the gas-phase ion-pair formation e⁻ + NEtMe2 → (CH3)2NCHCH3⁺ + H⁻ + e⁻, parent molecule: ethyldimethylamine
functional: ωB97M-V//ωB97X-D3(BJ)
remark: not checked against measurements
thermochemical threshold at 0 K: 8.17 eV

Ga–O bond cleavage in the Ga silicate cluster model [Ga(OH)<sub>3</sub>-OSi(OH)<sub>3</sub>]⁻ by OH⁻ in aqueous solution, explicit solvation by 3 extra waters, 1 molar etchant, hydrolytic mechanism
functional: ωB97M-V/SMD//B3LYP-D4
remark: this method missed its lab check; continuum solvation is poor at so high a charge; the metal has fewer neighbors than in many solids, so may react far more easily than its film; the metal may hold too few waters; ωB97M-V's barriers on metals are below measured ones; forms with a further bridge, which can be much lower, were left out
gas-phase electronic energy component of the Gibbs free energy of activation at 25 °C: 24.0 kJ/mol
continuum solvation term of the activation Gibbs energy ΔG‡ at 25 °C: 5.3 kJ/mol
vibrational zero-point term in the activation Gibbs energy at T = 25 °C: -0.5 kJ/mol
finite-temperature enthalpy correction to the Gibbs free energy barrier (without ZPVE) at 25 °C: -3.4 kJ/mol
ΔG‡ − ΔH‡ at 25 °C (entropic term, −TΔS‡): 9.9 kJ/mol

tantalum (No. 229), random distribution of interstitial carbon, N<sub>defects</sub>/N<sub>sites</sub> = 12.0/100
functional: DFT-PBEsol
density of states at the Fermi level: 0.91 states/(eV atom)

bare C54-TiSi2(001), intact adsorbed GeH4, coverage 0.64 per nm²
functional: r2SCAN on r2SCAN+rVV10 geometries
remark: the thin slab distorts; the surface is metastable, as it has a lower form; partly dissociated, with a bond stretched by over 18%; at best metastable, as a reacted form is lower
adsorbate-modified work function: 3.99 eV

Hf<sub>2</sub>CuGe<sub>4</sub> (No. 63), r2SCAN-relaxed structure, c < a < b
functional: HSE06 + Boltzmann transport with a constant mean free path
remark: the same calculation in r2SCAN missed its lab check; so anisotropic that a polycrystal's value can lie far from the mean
n<sub>H</sub>(295 K) from the magnitude of the mean Hall coefficient: 0.759 ×10²² cm⁻³
Hall mobility per nanometre of carrier mean free path (T = 295 K): 3.69 cm²/Vs

a 2-atom Co cluster on Si(100)-(2×1), with one NH2 and one H on each dimer, and every NH2 on the same side of the row, lowest form found, including any reaction with the surface
functional: r2SCAN+rVV10
remark: this method missed its lab check; an atom lies within the surface; it reacts with the surface, and a lower structure may well be missing
binding energy per atom relative to isolated adatoms (positive = bound): -0.02 eV
binding energy per atom relative to free atoms (positive = bound): 3.71 eV

bare Co(0001) surface, acetylacetone (enol) adsorbed, 0.84 nm² surface unit cell, gas-phase pressure of 10 Pa
functional: transition-state theory on optB88-vdW//r2SCAN+rVV10
remark: not checked against measurements
base-10 logarithm of the equilibrium fractional coverage of the intact adsorbate at 250 °C, without reactions: -5.4

hydroxylated α-Al<sub>2</sub>O<sub>3</sub>(0001) termination with 15.3 μ-OH/nm², surface Al atom (bonded to 5 O; 1.4 Å below the adsorbate-free surface's top heavy atom) beside intact adsorbed SnF4, surface concentration Γ = 0.73 nm⁻²
functional: r2SCAN ΔSCF on r2SCAN+rVV10 geometries
remark: its lab check passed, but had no case like this; at best metastable, as a reacted form is lower; a bond of the surface opens
aluminum 2p3/2 core-electron binding energy shift (ΔCEBE) from the same level in the substrate: 0.45 eV
Al 2p3/2 core-level shift excluding final-state screening, relative to the same line of the substrate: 0.24 eV
final-state (screening) contribution to the Al 2p3/2 binding energy shift from the substrate line: 0.21 eV

amorphous In-Ga oxide (In:Ga = 3:1), In atom (neighbours O at 2.13, 2.15, 2.16, 2.16, 2.17 and 2.60 Å; nearest metal Ga at 2.97 Å; 4.24 Å from the defect) at an O vacancy (charge +1; the missing O was bonded to 2 In and 1 Ga; nearest metals Ga at 1.8 Å, In at 2.1 Å, In at 2.7 Å, In at 2.9 Å and In at 3.7 Å)
functional: DFT-r2SCAN
remark: a learned potential made the glass; this form is never the stable one in HSE06
local s spin magnetization inside the PAW sphere: 0.002 electrons
p-projected spin density integrated over the atomic PAW sphere: 0.000 electrons
d component of the site-projected spin magnetisation (PAW sphere): 0.001 electrons

A-type lanthanum oxide, vacant oxygen site complexed with a hydrogen interstitial defect, charge -2, spin 3/2, on the O site with 4 La at a mean 2.39 Å, about C3v symmetry, nucleus: La with 7 O at 2.35 to 2.86 Å and 1 H at 2.44 Å, 6.07 Å from the atom with the most spin
functional: r2SCAN on HSE06 geometries
remark: the ground state is unsure
Voronoi spin population of the atom: 0.018 electrons

am-InGaZnO<sub>4</sub>, O atom (neighbours Ga at 1.85 Å (which has 4 O), In at 2.09 Å (5 O), In at 2.23 Å (5 O); 2.83 Å from the defect) at an O vacancy (charge +2; the missing O was bonded to 3 In and 1 Ga; nearest metals In at 2.2 Å, Ga at 2.2 Å, In at 2.4 Å, In at 2.9 Å and Zn at 3.5 Å)
functional: r2SCAN with half a core hole
remark: such values missed their lab check; a learned potential made the glass
ΔE<sub>onset</sub> (O K-edge XAS, relative to the same atom without the defect): -0.11 eV
O K-edge XAS centroid shift vs. the same atom in the defect-free structure: 0.10 eV

zircon-type ZrSiO<sub>4</sub>, aluminum dopant on a silicon site
functional: r2SCAN with HSE06 band edges + a polaron self-interaction correction
remark: the host's gap may be too narrow; this method missed its lab check
acceptor ionization energy (0/-): 1.02 eV
(0/-) CTL below the CBM: 5.42 eV

reaction Rh(MeCp)* + O* → Rh(cyclo[C(CH2)CHCHCHCH])* + OH* on Rh(111)
functional: rev-vdW-DF2
remark: this method missed its lab check; the barrier may be too low, as DFT didn't follow the whole path
activation barrier with respect to the separately adsorbed reactants: 1.07 eV

the gas-phase dissociative ionization e⁻ + ZrF2(NMe2)2 → ZrF(NMe2)2⁺ + F + 2 e⁻
functional: B2GP-PLYP-D3(BJ)//ωB97X-D3(BJ)
remark: not checked against measurements
thermochemical threshold at 0 K: 12.50 eV

NH3 adsorbed on amorphous Si2N2O with 1.7 NH2, 3.4 OH and 3.4 NH per nm², coverage 0.85 per nm², intact
functional: r2SCAN+rVV10
remark: one small patch, and a learned potential made the glass; the surface is metastable, as it has a lower form
deformation energy of the substrate: 0.35 eV
molecular deformation energy on adsorption: 0.00 eV
interaction term of the adsorption energy, with adsorbate and surface in their deformed geometries: -1.09 eV
nonlocal dispersion contribution to the adsorption energy: -0.11 eV
change in zero-point energy upon adsorption: 0.12 eV
highest-frequency harmonic mode of the adsorbate: 3573 cm^-1

wurtzite AlN alloyed with La at 16.7% of the cation sites, (0001) growth plane, 0% biaxial strain, disorder represented by a single quasi-random Al<sub>40</sub>La<sub>8</sub>N<sub>48</sub> supercell
functional: r2SCAN+rVV10
remark: this method missed its lab check
electromechanical coupling coefficient k_t²: 3.7 %